First-principles data

## Se vacancy with added O close to the interface between amorphous Al₂O₃ and the underlying monolayer WSe₂, within 1L WSe₂, 1.6 Å away from interface no. 1
HSE06+D3(BJ) results
remark: one site in one model; this method missed its lab check
isotropic 183W hyperfine parameter at the most spin-polarized atom in charge state -3: 29.3 MHz

## non-crystalline In-Ga oxide of metal composition In:Ga = 2:1, O atom (bonded to 4 In; 2.47 Å from the defect) at interstitial H (charge -1; as H on metal; nearest metals Ga at 1.7 Å, In at 1.9 Å, Ga at 3.0 Å, In at 3.2 Å and In at 3.4 Å)
LAK on r2SCAN geometries results
remark: such values missed their lab check; a learned potential made the glass; the structure isn't a minimum in HSE06; usually not the lowest form at this charge
¹⁷O quadrupolar coupling constant C_Q: -2.37 MHz

## bare Rh(111), band of the antisymmetric Ru-C stretch of CH bonded to two C and Ru (mixed with the skeletal bend at CH bonded to two C and Ru; 2 modes per cell) at the reacting site after the step RuCp2 → Ru(C5H5)* + C5H5*, 1.0 nm² cell
rev-vdW-DF2 results
remark: the product may have lower forms
average bond length for the stretching mode: 2.243 Å

## C-type yttrium(III) oxide, yttrium-site zirconium paired with oxygen-site fluorine, charge -1, spin 1/2, on the Y site with 6 O at a mean 2.28 Å, about C1 symmetry, nucleus: O with 4 Y at 2.23 to 2.28 Å, 4.06 Å from the atom with the most spin
HSE06 hybrid DFT results
p-orbital spin population in the atom's PAW sphere: 0.013 electrons

## reaction Ti(CH3CH(CH2)CH3)CpCl2* → Ti(CH3C(CH2)CH3)CpCl2* + H* on Al-terminated γ-TiAl(110)
harmonic transition-state theory on r2SCAN+rVV10//rev-vdW-DF2 results
remark: the same calculation in rev-vdW-DF2 missed its lab check on barriers; the energy of spin polarization is rev-vdW-DF2's; the barrier may be far too high, as the path may not begin at the reactant's lowest pose; the slab's lower magnetic state isn't used; further bonds break past the saddle
log10 k_f(200 °C) in s⁻¹: 6.7
log10 k_f(300 °C) in s⁻¹: 7.8
log10 k_f(400 °C) in s⁻¹: 8.6
log10 of the reverse reaction rate per site in s⁻¹ at unit coverages and 300 °C: 9.0

## vapor-phase conversion of Ti(C₂H₅)₂F₂ and Zn(C₂H₅)₂ into Ti(C₂H₅)₃F and Zn(C₂H₅)F by exchange of ligands
ωB97X-D3(BJ) results
Ti–F interatomic distance for the bond that reacts in the first reactant: 1.77 Å
Mayer's bond order for the reacting titanium-fluorine bond in the first-listed reactant: 0.94
Hirshfeld charge of Ti in the first reactant: 0.63 e
R_Zn–C (reacting bond in reactant 2): 1.96 Å
BO_Mayer(Zn–C) of the reacting bond in reactant 2: 0.97
Hirshfeld charge on Zn in the second reactant: 0.48 e

## non-crystalline Ga-Zn oxide of metal composition Ga:Zn = 5:1, Ga atom (with a share of the trapped electrons; neighbours O at 1.87, 1.88 and 1.91 Å; nearest metal Ga at 2.43 Å; 2.99 Å from the defect) at interstitial H (charge -1; as a hydroxyl; nearest metals Ga at 2.4 Å, Ga at 2.5 Å, Ga at 2.8 Å, Ga at 3.0 Å and Ga at 3.2 Å)
r2SCAN meta-GGA results
remark: not checked against measurements; a learned potential made the glass; metals trap two of the electrons; includes a lasting rearrangement of the glass; without the cell's charged background, about 0.2 eV higher per unit of positive charge; with the core hole its sign may differ
Ga 1s binding energy shift without final-state effects, relative to the Ga average in the defect-free film: -0.72 eV
initial-state contribution to the Ga 1s binding energy shift, referenced to the same atom with no defect present: -0.13 eV

## the reaction TiCl4* → TiCl3* + Cl* on Si-terminated C54-TiSi2(111) precovered with 3.7 N(CH3)2 per nm², 1.36 nm² cell
harmonic transition-state theory on RPBE//rev-vdW-DF2 results
remark: the surface itself rearranges; the layer rearranges into a higher form than its reference, and a lower one may exist; may be too fast, as any rise to the separated fragments isn't counted
log10 k_f(200 °C) in s⁻¹: -17.9
log10 k_f(300 °C) in s⁻¹: -12.9
log10 k_f(400 °C) in s⁻¹: -9.3
base-10 logarithm of the reaction probability per incident gas molecule at 300 °C, if not blocked by the layer: -28.3

## monoclinic hafnium dioxide, hafnium-site niobium paired with oxygen-site carbon, charge +2, spin 1/2, on the O site with 3 Hf at a mean 2.08 Å, about C1 symmetry, nucleus: C with 1 O at 1.40 Å, 1 Nb at 2.02 Å and 1 Hf at 2.30 Å, part of the defect and with the most spin
r2SCAN on HSE06 geometries results
remark: in a test radical the isotropic part was over 25% off the all-electron value
isotropic ¹³C hyperfine coupling constant: 145 MHz
dipolar part of the ¹³C hyperfine interaction, (A∥ − A_iso)/2: 60.3 MHz

## substitutional Ge on the Zr site in amorphous Ni₅₀Zr₅₀, avg. over sites
r2SCAN meta-GGA results
remark: not checked against measurements; a learned potential made the glass; only 1 site gave a value; sites were chosen for an easy hop of the host's atom
migration barrier into a neighboring Zr vacancy: 0.30 eV

## gaseous IrF2(NH2), name: amidodifluoroiridium
binary-encounter-Bethe (BEB) theory on G0W0 levels//ωB97X-D3(BJ) results
remark: not checked against measurements
electron-impact ionization rate constant (Maxwellian EEDF, T_e = 2 eV): 4e-16 m³/s
electron-impact ionization rate constant (Maxwellian EEDF, T_e = 3 eV): 2.8e-15 m³/s
electron-impact ionization rate constant (Maxwellian EEDF, T_e = 5 eV): 1.6e-14 m³/s
electron-impact ionization rate constant (Maxwellian EEDF, T_e = 10 eV): 7.8e-14 m³/s

## a-In–Ga–Zn–O with cation ratio In:Ga:Zn = 5:1:6, O atom (of a hydroxyl; neighbours In at 2.09 Å (which has 6 O), Zn at 2.12 Å (4 O), In at 2.34 Å (5 O); H at 0.975 Å; 0.98 Å from the defect) at interstitial H (charge -1; as a hydroxyl; nearest metals Zn at 2.4 Å, In at 2.4 Å, Zn at 2.4 Å, In at 2.5 Å and Zn at 2.9 Å)
LAK ΔSCF on r2SCAN geometries results
remark: a learned potential made the glass; the structure isn't a minimum in HSE06; it may ionize in a larger cell; metals trap two of the electrons, and in HSE06 such forms are almost never as stable as charge +1; without the cell's charged background, about 0.2 eV higher per unit of positive charge
O 1s binding energy relative to the average for oxygen in the defect-free film: 1.50 eV

## P42/nmc-phase ZrO₂(100) slab between two Ta-terminated TaN(111) contacts held at the same potential, 8 cation planes, film clamped to the polar phase's lattice, pseudocubic indices, fourfold axis in-plane along the polar phase's long axis, rock-salt TaN strained to the film, abrupt single-domain model
r2SCAN+rVV10 results
remark: not checked against measurements; an electrode reconstructed; an electrode reconstructed in the reference capacitor
energy measured from that of the same MIM capacitor with a polar film: 0 meV per formula unit
interface-and-field contribution to the energy relative to the polar capacitor: -0.32 J m-2

## Ru replacing Al at the θ-CuAl₂(001)/WC-type TaN(0001) coincidence interface (Al-terminated CuAl₂, Ta-terminated TaN), one impurity atom per 1.08 nm², near-coincidence match of 3:15 surface cells, in-plane rotation 15°, misfit accommodated by straining TaN 0.1% and -3.7%
r2SCAN meta-GGA results
remark: not checked against measurements; an idealized interface, with no sites tried inside the TaN; the host has moments that may be an artifact; the conductor would break within itself first; the fracture surfaces are metastable
fracture-surface segregation energy of a substitutional solute relative to bulk CuAl₂, solute on the CuAl₂ side (negative if bound): -2.09 eV

## O vacancy near the interface of m-ZrO₂(001) on a-SiO₂, depth 3.5 Å into m-ZrO₂ measured from interface 2, 3 Zr neighbours
HSE06 hybrid DFT results
remark: one site in one model; a nearby site is lower; a lower state of another sort isn't counted; this method missed its lab check
CTL (+1/0) relative to the m-ZrO₂ VBM: 4.09 eV
E_CBM(monoclinic ZrO₂) − ε(+1/0): 1.11 eV
thermodynamic charge-state transition energy (+1/0) measured from the valence band top of amorphous SiO₂: 4.71 eV
trap level (+1/0) below E_C of a-SiO₂: 2.77 eV

## ordered In₀.₂₅Al₀.₇₅As in P4̄3m, cubic, indium-site silicon, ordered structure, atoms exchanged with the bulk elements
r2SCAN with HSE06 band edges results
remark: not checked against measurements
formation energy ΔE_f with the Fermi level at the center of the bandgap: 0.87 eV
energetically most favorable charge state, Fermi level halfway between VBM and CBM: 1 e